Calculated properties

| Crystal | Space group | Case | Theory | Result |
|---|---|---|---|---|
| C1 N3 Nb1 W3 | P3m1 | - | DFT-HSE06 | electronic density of states near the Fermi level (within about 0.2 eV) 0.311 states/eV per atom |
| YPd3Ga4 | P4/mmm | - | DFT-r2SCAN | electronic density of states near the Fermi level (within about 0.2 eV) 0.458 states/eV per atom |
| Ge2 Si2 V1 W1 | Cm | - | DFT-r2SCAN | electronic density of states near the Fermi level (within about 0.2 eV) 0.332 states/eV per atom; Drude ħω_p (rms average over x, y and z) 3.715 eV; ρ$_{0λ}$ averaged over transport directions 17.24 10⁻¹⁶ Ω m² |
| Ca1 Ge2 Zn2 | I4/mmm | on the lattice of CaCu2Zn2 | DFT-r2SCAN | electronic density of states near the Fermi level (within about 0.2 eV) 0.240 states/eV per atom; Drude ħω_p (rms average over x, y and z) 4.141 eV; in-plane Drude plasma frequency 4.359 eV; Drude plasma frequency for light polarized along c 3.667 eV; ρ$_{0λ}$ averaged over transport directions 23.18 10⁻¹⁶ Ω m²; basal-plane ρλ 21.99 10⁻¹⁶ Ω m² |
| Ca3 La2 | R$\bar{3}$m | at 2 GPa | DFT-r2SCAN | electronic density of states near the Fermi level (within about 0.2 eV) 1.207 states/eV per atom |
| C2 Hf1 Si1 | Pmn2$_1$ | - | BLYP | electronic density of states near the Fermi level (within about 0.2 eV) 0.158 states/eV per atom |
| Ga1 Hf2 P1 | P6$_3$/mmc | - | AM05 | electronic density of states near the Fermi level (within about 0.2 eV) 0.343 states/eV per atom |
| C4 Ru2 V1 W1 | Pmm2 | - | DFT-PBEsol | electronic density of states near the Fermi level (within about 0.2 eV) 0.220 states/eV per atom; isotropic shear modulus μ (Hill approximation) 225.0 GPa; Hill-averaged Young's modulus 561.4 GPa; Poisson's ratio (Voigt–Reuss–Hill average) 0.248; longitudinal wave velocity of the polycrystalline aggregate 7.968 km/s; isotropic aggregate V$_S$ 4.614 km/s |
| Co2 Fe2 Ni1 Pt1 | P4/mmm | - | r2SCAN+SOC | electronic density of states near the Fermi level (within about 0.2 eV) 0.673 states/eV per atom; maximum site-projected spin moment 3.024 μ_B; maximum magnitude of the site-projected orbital moment 0.075 μ_B |
| VTaCSe2 | P3m1 | +0.75% biaxial strain in the (11-20) plane | r2SCAN+SOC | electronic density of states near the Fermi level (within about 0.2 eV) 0.224 states/eV per atom |
| Sc1 Ti1 Y1 | I4mm | - | MS-PBEl | electronic density of states near the Fermi level (within about 0.2 eV) 1.674 states/eV per atom; average Fermi velocity 2.082 10⁵ m/s |
| Y4P3Se | I4/mmm | - | LAK | electronic density of states near the Fermi level (within about 0.2 eV) 0.210 states/eV per atom |
| fcc Ir | Fm-3m | +1.6% uniaxial strain along [110], other dimensions held | HISS | electronic density of states near the Fermi level (within about 0.2 eV) 0.648 states/eV per atom; average Fermi velocity 10.06 10⁵ m/s |
| In2 Pt3 Ti1 | P4/mmm | - | HSE12s | electronic density of states near the Fermi level (within about 0.2 eV) 0.266 states/eV per atom |
| Fe1 Mn1 Zn4 | P4/mmm | - | DFT-PBEsol | electronic density of states near the Fermi level (within about 0.2 eV) 0.480 states/eV per atom; spin polarisation near the Fermi level -17.37 %; maximum site-projected spin moment 2.654 μ_B |
| Nb2 Sn1 Ti1 | P4$_2$/mmc | - | DFT-HSE06 | electronic density of states near the Fermi level (within about 0.2 eV) 0.807 states/eV per atom |